Calculated properties

Q: What does r2SCAN meta-GGA give for orthorhombic Mn3P (space group Cmcm, no. 63) (remark: not the ground state)?
A: The density of states N(E) averaged over approximately E_F ± 0.2 eV is 0.629 states/eV per atom, the spin polarisation near the Fermi level is -11.67 % and the maximum local spin moment is 3.607 Bohr magnetons.

Q: What does HSE06 hybrid DFT give for Ag2CuInS4 (space group Aem2) (remark: doubtful: it includes the strain energy of another functional's geometry)?
A: The E_f is -0.18 eV atom⁻¹.